SrLaNi4 (F-43m, cubic); r2SCAN; mean Bader atomic volume of strontium 15.7 Å3; mean Bader atomic volume of lanthanum 20.3 Å3; mean Bader atomic volume of nickel 15.5 Å3
In3P (R-3m, rhombohedral); r²SCAN+rVV10; rigidity modulus 28.8 GPa; Young's modulus 73.1 GPa; Poisson's coefficient ν 0.27; crystallographic density D_x 6.46 g/cm^3; bulk modulus under hydrostatic loading 52.5 GPa; elastic anisotropy (universal index) 0.64
Rb2AsH (Cmcm); r²SCAN+rVV10 shifted to the HSE06 gap; long-wavelength refractive index 1.97; electronic dielectric constant 3.87; 589 nm refractive index 2.31; static electronic birefringence 0.181; Δn(589 nm) 0.524; direct-transition absorption onset at α = 1 × 10⁴ cm⁻¹ 1.96 eV
EuNbF6 (R-3m, rhombohedral); r2SCAN; magnetization 0.56 T